Compound  Symmetry  System  Functional  Result
ZrNbGaC  P-6m2  P-6m2 order with 33% unlike pairs  PBEsol+DMFT  largest long-lived d-shell local moment in the paramagnetic state 0.000 μB; maximum equal-time d-shell moment 1.696 μB; quasiparticle mass renormalization 1.037
NbV2P  Cmcm  (001) in-plane biaxial strain of -3%  DFT (r2SCAN)  unit-cell parameter a 3.202 angstrom; unit-cell parameter b 8.948 angstrom; c-axis length 7.541 angstrom; density ρ 6.941 g/cm^3; avg. NN distance rNN 2.387 angstrom; distance from vanadium to the closest atom in its first coordination shell 2.348 angstrom